- monoclinic SbTeI in C2/m: r2SCAN+rVV10 electron density of states mass 0.53 m_e, effective density of conduction states at 300 K 9.7e+18 per cm³, distance to the next conduction band 0.77 eV, hole mass 0.81 m_e, hole density of states mass 1.2 m_e, effective density of valence states at 300 K 3.3e+19 per cm³
- monoclinic MoNa₅O₅ in C2/m: r2SCAN+U electron density of states mass 11 m_e, effective density of conduction states at 300 K 9.3e+20 per cm³, distance to the next conduction band of its spin 0.00 eV, hole mass 4.8 m_e, hole density of states mass 8.1 m_e, effective density of valence states at 300 K 5.8e+20 per cm³
- monoclinic InBiS₃ in P2₁/m: r2SCAN+rVV10 electron density of states mass 0.56 m_e, effective density of conduction states at 300 K 1.1e+19 per cm³, distance to the next conduction band 0.16 eV, hole mass 1.1 m_e, hole density of states mass 4.2 m_e, effective density of valence states at 300 K 2.2e+20 per cm³
- Sr2SnSe5 in P21212: r2SCAN+rVV10 electron density of states mass 0.45 m_e, effective density of conduction states at 300 K 7.5e+18 per cm³, distance to the next conduction band 0.07 eV, hole mass 4.7 m_e, hole density of states mass 4.8 m_e, effective density of valence states at 300 K 2.6e+20 per cm³
- tetragonal PtNiTeO₆ in P4₂nm: r2SCAN+U electron density of states mass 0.59 m_e, effective density of conduction states at 300 K 1.2e+19 per cm³, distance to the next conduction band of its spin 0.36 eV, hole mass 6.5 m_e, hole density of states mass 7.2 m_e, effective density of valence states at 300 K 4.8e+20 per cm³
- tetragonal PaBa₂Se₂S₂ in I4/mmm: r2SCAN+rVV10 electron density of states mass 10 m_e, effective density of conduction states at 300 K 8.3e+20 per cm³, distance to the next conduction band of its spin 0.00 eV, hole mass 0.33 m_e, hole density of states mass 1.1 m_e, effective density of valence states at 300 K 2.8e+19 per cm³
- In2GeTe in I-42d: r2SCAN+rVV10 electron density of states mass 0.023 m_e, effective density of conduction states at 300 K 8.8e+16 per cm³, distance to the next conduction band 1.14 eV, hole mass 0.37 m_e, hole density of states mass 1.1 m_e, effective density of valence states at 300 K 2.8e+19 per cm³
- Cs3AlF6 in R-3: DFT (r2SCAN) electron density of states mass 0.45 m_e, effective density of conduction states at 300 K 7.5e+18 per cm³, distance to the next conduction band 0.74 eV, hole density of states mass 41 m_e, effective density of valence states at 300 K 6.6e+21 per cm³, distance to the next valence band 0.00 eV
- Cs4TlPu3O12 in C2/m: DFT (r2SCAN) electron density of states mass 1.9 m_e, effective density of conduction states at 300 K 6.6e+19 per cm³, distance to the next conduction band of its spin 0.34 eV, distance to the conduction bottom of the other spin 0.40 eV, hole mass 5.9 m_e, hole density of states mass 3.3 m_e
- orthorhombic NbLiO₃ in Pnma: DFT (r2SCAN) electron density of states mass 1.7 m_e, effective density of conduction states at 300 K 5.7e+19 per cm³, distance to the next conduction band 0.00 eV, hole mass 3.1 m_e, hole density of states mass 12 m_e, effective density of valence states at 300 K 1e+21 per cm³
- monoclinic Cs₂U₃H₄P₆O₂₀ in C2/m: r2SCAN+U electron density of states mass 12 m_e, effective density of conduction states at 300 K 1e+21 per cm³, distance to the next conduction band of its spin 0.00 eV, distance to the conduction bottom of the other spin 0.75 eV, hole density of states mass 16 m_e, effective density of valence states at 300 K 1.6e+21 per cm³
- tetragonal AcYO₂Se in P4mm: DFT (r2SCAN) electron density of states mass 1.2 m_e, effective density of conduction states at 300 K 3.5e+19 per cm³, distance to the next conduction band 1.50 eV, hole mass 1.1 m_e, hole density of states mass 2.5 m_e, effective density of valence states at 300 K 9.9e+19 per cm³